Calculated properties

Ta4Zr4SiGe3 in Pm, #6
functional: PBEsol
formation energy: -0.72 eV per atom

Sc2Mg3O6 in R3m, #160, constrained to the Mg3Ga2O6 lattice
functional: PBEsol
electron effective mass: 0.71 electron masses

Ag2SiSe2S in Cmc21
functional: HSE06
theoretical band gap: 1.84 eV

Mn7Si in Fm-3m, #225
functional: PBEsol+DMFT
theoretical band gap: 0.00 eV

Pd12V2TiHf in I4/mmm, #139
functional: PBEsol
volume: 14.6 Å³ per atom

Cd2TeSO8 in P-4m2, #115
functional: SOGGA
theoretical band gap: 2.03 eV

Ti2MoGe6 in C222
functional: r2SCAN+SOC
volume: 15.5 Å³ per atom

RbPdF6 in R-3m
functional: LDA
density of states within about 0.2 eV of the Fermi level: 1.283 states/eV per atom

NbAl3 (niobium trialuminide) in Pm-3m, #221
functional: WC
volume: 15.7 Å³ per atom

C8H18N2Se4 in C2/m
functional: rVV10
electron effective mass: 1.42 electron masses

RbKMgSnTe4 in P4222
functional: r2SCAN
volume: 34.8 Å³ per atom

C10H6O6 in C2/c, #15, 0.5 GPa
functional: evGW0@r2SCAN
theoretical smallest direct gap: 4.985 eV